Simulation summary

We ran MACE-MPA-0 (machine-learned potential) on a two-dimensional (2D) nanosheet of iron chloride (FeCl2) and found that its mean in-plane stiffness (2D Young's modulus) is 34.92 N/m.
We ran r²SCAN on a two-dimensional (2D) nanosheet of tungsten sulfide (WS2) and found that its mean in-plane stiffness (2D Young's modulus) is 147.9 N/m.
When a two-dimensional (2D) nanosheet of C is calculated with SevenNet-l3i5 (machine-learned potential), the mean in-plane stiffness (2D Young's modulus) is 328.9 N/m.
We ran CHGNet 0.3.0 (machine-learned potential) on a two-dimensional (2D) nanosheet of ZrSnP2Cl2 and found that its mean in-plane stiffness (2D Young's modulus) is 13.10 N/m.
We ran SevenNet-0 (machine-learned potential) on a two-dimensional (2D) nanosheet of vanadium sulfide (VS2) and found that its mean in-plane stiffness (2D Young's modulus) is 63.87 N/m.
We ran PBE on a two-dimensional (2D) nanosheet of MoSeTe and found that its mean in-plane stiffness (2D Young's modulus) is 87.68 N/m.
We ran PBEsol on a two-dimensional (2D) nanosheet of GeSe and found that its mean in-plane stiffness (2D Young's modulus) is 44.23 N/m.
When a two-dimensional (2D) nanosheet of platinum selenide (PtSe2) is calculated with GFN1-xTB (tight binding), the mean in-plane stiffness (2D Young's modulus) is 46.31 N/m.
When a two-dimensional (2D) nanosheet of tin oxide (SnO2) is calculated with PBE, the mean in-plane stiffness (2D Young's modulus) is 116.1 N/m.
We ran MACE-MPA-0 (machine-learned potential) on a two-dimensional (2D) nanosheet of zirconium selenide (ZrSe2) and found that its mean in-plane stiffness (2D Young's modulus) is 60.15 N/m.
We ran PBEsol on a two-dimensional (2D) nanosheet of nickel bromide (NiBr2) and found that its mean in-plane stiffness (2D Young's modulus) is 48.79 N/m and its largest local spin magnetic moment μ_spin is 1.334 Bohr magnetons.
When a two-dimensional (2D) nanosheet of ScSbSe2Te is calculated with PET-MAD-S 1.6+D3(BJ) (machine-learned potential), the mean in-plane stiffness (2D Young's modulus) is 61.81 N/m.